DFT results

Formula; Symmetry; System; Theory; Result
Ge2Bi2S5; P-3m1; sheet, 2 layers; DFT (LDA); ionization energy 5.92 eV
Hf3 S4 Se4 Ti1; #6; -; r2SCAN+D3(BJ); volume 23.1 Å^3/atom
Heusler Co2MnGa; #225; Al_Mn, 1 in every 8 substituted; PBEsol+DMFT; "highest long-lived on-site d-electron moment in the paramagnetic (PM) phase 3.250 μB; maximum equal-time d-shell moment 3.471 μB"
Re4 Si2 Y1; #136; -; HSE12s; electronic density of states near the Fermi level (within about 0.4 eV) 0.370 states/eV per atom